DFT results

HISS run on GaAl4AsSb4 [No. 160], (11-20)-oriented surface, 4.3 Å slab finished: calculated band gap E_g = 2.31 eV
PBEsol run on Sc2HfZrRh12 [No. 139] finished: N(E) within ~0.4 eV of E_F = 0.959 states/eV per atom, energy of mixing ΔE_mix (reference states: ScZrRh6 and ScHfRh6, both in space group P4/mmm) = -0.220 meV per atom
PET-OMAD-S (machine-learned potential) run on SnGe2Te3 [Cm], Ga substituting for Ge (site 4 of 4), 1 in 12 finished: ΔE_sub = -0.23 eV
WC run on InGa5P6 [Pmm2], neutral P vacancy (site 1 of 4), 24-atom cell (remark: doubtful) finished: net spin magnetic moment per cell = 0.198 μ_B, maximum spin magnetic moment on a single atom = 0.035 μ_B
r2SCAN+SOC run on TaWMoSi6 [I4mm], (110) surface, 9.1 Å film (remark: doubtful) finished: N(E) within ~0.2 eV of E_F = 0.458 states/eV per atom
r2SCAN run on AgIn3 [No. 187] finished: mean atomic volume = 23.7 Å3/atom
HSE06 run on In5PAs4 [Imm2], (100) surface, 8.6 Å film finished: E_vac − E_VBM = 5.39 eV
r2SCAN run on Nb2Co3Al [No. 194], (10-10)-oriented surface, 12.6 Å slab finished: E_surf = 2.93 J/m^2
HSE06 run on orthorhombic CaGeO3 perovskite, Pd replacing Ca, sublattice concentration 1/8 finished: calculated largest spacing between adjacent energy levels near the Fermi level = 2.859 eV, calculated E_LUMO − E_HOMO = 2.859 eV, net spin magnetic moment per cell = 2 μ_B, maximum spin magnetic moment on a single atom = 1.396 μ_B
r2SCAN+D3(BJ) run on Nb3SBr7 [No. 156], nanosheet, 3-layer slab finished: cleavage energy E_cl = 0.37 J/m^2
MACE-MPA-0 (machine-learned potential) run on MgPtPd4 [No. 65] (remark: without LO-TO splitting) finished: highest phonon wavenumber at q = 0 (without LO–TO splitting) = 248 1/cm
HSE06 run on Ca3Pd2In3Ge [No. 189], (10-10)-oriented surface, 19.7 Å slab finished: WF = 3.02 eV
PBEsol run on Ti2WRu [No. 123], (110)-oriented surface, 10.9 Å slab finished: WF = 4.53 eV
r2SCAN+D3(BJ)-ATM run on BaAuZnIn [R3m] finished: N(E) within ~0.4 eV of E_F = 0.617 states/eV per atom
HSE06 run on Ag2Zn3Ga2 [No. 12] (remark: doubtful: it includes the strain energy of another functional's geometry) finished: formation energy per atom = 0.03 eV atom⁻¹
HSE06+D3(BJ) run on HfSnPtS6 [No. 156], neutral Hf-on-Sn antisite defect, relative to the pure elements, supercell of 36 atoms (remark: doubtful: it includes the strain energy of another functional's geometry) finished: ΔE_f = -3.20 eV
AM05 run on TiAuAl [No. 107], (110)-oriented surface, 4.1 Å slab finished: WF = 4.09 eV
HSE06+D3(BJ) run on In3Ga5Se4S4 [No. 6], nanosheet, 1L finished: calculated band gap E_g = 2.62 eV
PBEsol+DMFT run on cubic perovskite RbNiF3, Fe replacing Ni, sublattice concentration 1/6 finished: maximum long-time d-shell magnetic moment in the paramagnetic phase = 3.907 μ_B, largest unscreened (instantaneous) d-shell local moment = 3.919 μ_B
r2SCAN run on MoNi2 [No. 139], (001)-oriented surface, 16.1 Å slab finished: E_surf = 2.37 J/m^2
HSE06 run on MgO [Fm-3m], Se substituting for Mg, 1 in 27 finished: calculated E_LUMO − E_HOMO = 2.232 eV, net spin magnetic moment per cell = 2 μ_B, maximum spin magnetic moment on a single atom = 0.705 μ_B
WC run on Bi2Te2S [No. 2], neutral Te-on-Bi antisite defect (6-fold site), relative to the pure elements, supercell of 30 atoms (remark: doubtful: it includes the strain energy of another functional's geometry) finished: ΔE_f = 0.58 eV
DD-r2SCANH run on Cd5ZnSe5Te [No. 143], neutral Te-on-Cd antisite defect (site 3 of 3), calculated in a cell of 36 atoms finished: calculated largest spacing between adjacent energy levels near the Fermi level = 1.720 eV, calculated E_LUMO − E_HOMO = 1.720 eV
rVV10 run on HBiSe2O6 [No. 36], Ge replacing Bi, sublattice concentration 1/4 finished: lattice parameter a = 5.660 Å, b = 6.928 Å, length of lattice vector c = 17.45 Å, avg. dopant–NN distance (5 neighbors) = 2.069 Å, ΔV/V (per-atom volumes) = -0.088 %
PBEsol run on Co2NiCu2 [No. 166], (10-11)-oriented surface, 8.5 Å slab finished: E_surf = 2.46 J/m^2
OFR2 run on MnFe11Ir4 [No. 221] finished: calculated band gap E_g = 0.00 eV
PET-OMat-S (machine-learned potential) run on La2YSb2 [No. 127], (100)-oriented surface, 12.5 Å slab finished: E_surf = 1.02 J/m^2
MS0 run on NpO2F2 [R-3m], sheet, 3 layers finished: magnetization M = 0.20 μB/atom
PET-MAD-S 1.6 (machine-learned potential) run on MgZn2HgSTe3 [No. 38] finished: bulk modulus B = 44 GPa
LDA run on MgLa2Cu4Si3 [No. 21], Al replacing Si (5-fold site), sublattice concentration 1/9 (remark: doubtful: it includes the strain energy of another functional's geometry) finished: ΔE_sub = 0.62 eV
vdW-DF-C09 run on η-AuSn4 [No. 68], (010)-oriented surface, 17.6 Å slab finished: WF = 4.00 eV
r2SCAN run on AuInCr4S8 [No. 216], neutral Cr-site vacancy, calculated in a cell of 28 atoms finished: average displacement of first-nearest-neighbor atoms away from the defect site = 0.085 Å, maximum host-atom displacement = 0.197 Å